Simulation summary

| Crystal | System | Theory | Remark | Log10 of the net rate per site in s⁻¹, ignoring competing reactions (150 °C) | Log10 of the net rate per site in s⁻¹, ignoring competing reactions (250 °C) | Log10 of the net rate per site in s⁻¹, ignoring competing reactions (350 °C) | Log10 of the net rate per site in s⁻¹, ignoring competing reactions (450 °C) |
|---|---|---|---|---|---|---|---|
| amorphous SiO₂ film surface with an areal OH density of 4.1/nm² | reaction O-H* + Ru(PhEt)(Et-chd) → O-Ru(PhEt)(Et-chd·H)* (Ru(PhEt)(Et-chd) = (1-ethyl-1,4-cyclohexadiene)(ethylbenzene)ruthenium), 10 Pa gas pressure, 1.45 nm² cell | transition-state theory on ωB97M-V//r2SCAN+rVV10 | r2SCAN+rVV10 missed its lab check on sticking probabilities; a higher saddle may lie on the way; a lower path may exist; an approximate top, which may be no true saddle; one patch of a glass that a learned potential made; the adsorbed and transition states count from slightly different forms of the surface; the product can fall back, so it assumes a further step that takes 1 s; the slab has a lower form | 0.3 | -2.7 | -4.9 | -6.5 |